DFT results

MgTl₂Se₂ (P-4m2, tetragonal) was studied in DD-r²SCANH with spin-orbit coupling, where its calculated VBM–CBM gap equals 1.3 eV.
diniobium pentoxide (C2, monoclinic) was studied in HSE06, where its calculated VBM–CBM gap equals 2.6 eV. As measured, Nb2O5 (phase not stated) has a band gap of 3.4 eV (n-type).
Within HSE06, Zn₄MgSrP₄ (C2/m, monoclinic) is found to have a calculated VBM–CBM gap of 1.2 eV.
HgNa₄P₂ (R-3m, rhombohedral) was studied in HSE06, where its calculated VBM–CBM gap equals 1.6 eV.
Within HSE06, LiHgB3O6 (C2/m) is found to have a calculated VBM–CBM gap of 4.8 eV.
Na2Sr(CO3)2 (P1) was studied in HSE06, where its calculated VBM–CBM gap equals 6.0 eV.
CaGa2Br5Cl (P212121) was studied in r²SCAN+rVV10, where its calculated VBM–CBM gap equals 3.9 eV.
MoSrNaN₃ (Cc, monoclinic) was studied in BEEF-vdW, where its calculated VBM–CBM gap equals 1.9 eV.
Na4Zr2Ge3O12 (R-3c) was studied in r2SCAN, where its calculated VBM–CBM gap equals 4.5 eV.
Bi₂CsF₇ (Cmm2, orthorhombic) was studied in HSE06, where its calculated VBM–CBM gap equals 5.4 eV.
Within r²SCAN+rVV10, SrRaAs₂ (P-62m, hexagonal) is found to have a calculated VBM–CBM gap of 0.5 eV.
titanium disilicide (I4/mmm, tetragonal) was studied in r2SCAN, where its calculated VBM–CBM gap equals 0.0 eV. As measured, TiSi2 (face-centred orthorhombic, Fddd) has a band gap of 0 eV (a metal, no gap).
Within HSE06, quartz-type BPO4 (P3121) is found to have a calculated VBM–CBM gap of 9.3 eV.
RbIn2BrCl2 (Immm) was studied in HSE06, where its calculated VBM–CBM gap equals 3.0 eV.
Within DD-r²SCANH with spin-orbit coupling, V₂Ta₂SrO₁₁ (Cm, monoclinic) is found to have a calculated VBM–CBM gap of 5.1 eV.
Within r2SCAN, TlCuSn4Te5 (I-4) is found to have a calculated VBM–CBM gap of 0.5 eV.